Calculations on rhombohedral FeCoNi$_{2}$ [R$\bar{3}$m] with SevenNet-l3i5 (machine-learned potential) yield a volume of 11 Å³/atom. With PBE+U, we obtain for tetragonal Cu$_{2}$FeF$_{4}$ [P4$_{1}$22] a volume of 15 Å³/atom.